crystal & case & theory & remark & result \\
\hline
Ga-Zn-O in the amorphous phase (Ga:Zn at. ratio 5:1) & Ga atom (with a share of the trapped electrons; neighbours O at 1.84, 1.91 and 1.94 Å; nearest metal Ga at 2.40 Å; 3.2 Å from the defect) at interstitial H (charge -1; as a hydroxyl; nearest metals Ga at 2.5 Å, Ga at 2.8 Å, Ga at 2.8 Å, Ga at 2.8 Å and Zn at 3.2 Å) & LAK ΔSCF on r²SCAN geometries & not checked against measurements; a learned potential made the glass; metals trap two of the electrons; without the cell's charged background, about 0.2 eV higher per unit of positive charge & Ga 2p core-level shift (CLS) from the mean Ga binding energy in the pristine film -0.48 eV \\
amorphous-phase Ga$_{2}$O$_{3}$ & metal atom (of those within 4 Å) whose 1s level changes most at an O vacancy (charge +2) & LAK ΔSCF on r²SCAN geometries & not checked against measurements; a learned potential made the glass; without the cell's charged background, about 0.2 eV higher per unit of positive charge; some sites aren't minima in HSE06; some sites include a lasting rearrangement of the glass & ΔE$_{B}$(Ga 2p) relative to the Ga average in the defect-free film (mean of 39 sites where the atom is Ga) 0.45 eV; lowest shift in Ga 2p core-electron binding energy (ΔCEBE) among 39 gallium sites, measured from the gallium mean in the defect-free film -0.80 eV; Ga 2p BE shift vs. the defect-free film's Ga mean (highest of 39 sites occupied by Ga) 1.25 eV; Ga 2p ⟨ΔE$_{b}$⟩ over the 24 sites with bonds to 4 O (zero at the mean Ga binding energy of the film without defects) 0.55 eV; Ga 2p ⟨ΔE$_{b}$⟩ over the 14 sites with bonds to 5 O (zero at the mean Ga binding energy of the film without defects) 0.38 eV \\